DFT results

LDA run on Si3C (P31m, #157) finished: ΔE_mix vs. P63/mmc Si and P63/mmc C = 59.78 meV atom⁻¹